First-principles data

Formula & System & Functional & Remark & Result \\
\hline
an isolated pair of neutral B and Ta atoms & lowest electronic state found, relative to the separate atoms & scalar-relativistic LDA & not checked against measurements; lacks spin-orbit coupling, which matters here & interaction energy (1.3 Å apart) 5.159 eV; interaction energy (1.4 Å apart) 1.118 eV; interaction energy (1.5 Å apart) -0.979 eV; interaction energy (1.6 Å apart) -2.627 eV; interaction energy (1.8 Å apart) -3.917 eV \\
bare W(110) versus amorphous Si3N4 with 4.3 NH2 and 4.3 NH per nm² & initial uptake of MoCl5 after the inhibitor bis(dimethylamino)dimethylsilane (100 Pa; a full layer wherever it stays), precursor supplied at 10 Pa & transition-state theory on rev-vdW-DF2//r²SCAN+rVV10 (no better than guessing on published processes) & this method missed its lab check on sticking probabilities; first steps on ideal surfaces, not a film's selectivity; one patch of a glass that a learned potential made; the slab has a lower form; this approach missed its lab check on selectivity; uptake on Si3N4 may be too high; uptake on W(110) may be too high & log10 of the uptake rate on W(110) over that on Si3N4 (250 °C) 0.0; log10 of the uptake rate on W(110) over that on Si3N4 (400 °C) 0.5 \\